orthorhombic Ba$_4$BiNiO$_8$ (Cmmm, no. 65) by r²SCAN => E$_f$ -2.22 eV atom⁻¹